Crystal & Space group & System & Method & Remark & Result \\
\hline
monoclinic Sb4S3Te3 & C2/m & (010) surface plane, 6.1 Å film & PBE & - & ionization potential 4.70 eV \\
hexagonal Ti3B2Si & P63/mmc & N on the B site (N_B), 8.33% N & PBE & - & lattice constant a 3.147 Å; lattice constant c 18.20 Å; mean distance from the doped site to its 6 nearest neighbours 2.141 Å; change in volume per atom -1.161 % \\
tetragonal Na3AsS4 & P-421c & (001) surface plane, 18.0 Å film & PBEsol & - & ionization potential 5.90 eV \\
rhombohedral GeSiC2 & R3m & - & HSE06@PBE & - & computed widest gap near the Fermi level 2.278 eV; computed gap between filled and empty levels 2.278 eV \\
hP12-WB2 & P63/mmc & Cl on the B site (Cl_B) (site 3 of 3), 12.5% Cl & PBE & doubtful & change in volume per atom 26.32 % \\
PtNiSi2 & P4mm & (110) surface, 9.2 Å film & PBE & - & work function 4.80 eV \\
monoclinic AlNbO4 & - & (100) surface plane, 17.4 Å film & PBEsol & - & computed band gap 3.20 eV \\
trigonal Sn3SeTe2 & P-3m1 & Sb on the Se site (Sb_Se), under -0.75% of biaxial strain in the (0001) plane ({111} on the underlying cubic axes), 1 in 4 & PBEsol & - & computed gap between filled and empty levels 0.000 eV; computed widest gap near the Fermi level 0.208 eV \\
monoclinic WMo6 & C2/m & (100) surface plane, 9.0 Å film & r²SCAN & - & density of states within about 0.2 eV of the Fermi level 0.740 states/eV per atom \\
SnGeSi4 & Cm & P substituting for Si (site 3 of 8), 1 in 24 & r²SCAN & - & substitution energy 0.19 eV \\
Pd2PtCo3O6 & C2/m & (100) surface, 4.9 Å film & PBEsol & - & work function 4.91 eV \\
cubic Cs3KCl4 & Im-3m & - & PBE & - & shear modulus (Hill average) 7.91 GPa; Young's modulus (Hill average) 20.25 GPa; highest zone-centre vibration of the computed cell 118.3 cm⁻¹; Poisson's ratio (Hill average) 0.281; longitudinal speed of sound in a polycrystal 2.761 km/s; transverse speed of sound in a polycrystal 1.525 km/s \\